formula  space group  system  theory  result
6H-SiC  P63mc  Mo substituting for Si (site 1 of 3), 16.7% Mo  hybrid DFT (HSE06)  theoretical HOMO-LUMO gap 0.000 eV
monoclinic La4SbAs2Te  P2/m  Se_Te defect, 1 out of 4  SCAN+rVV10  density of electronic states g(E) within roughly 0.4 eV on either side of the Fermi level 0.300 states/eV per atom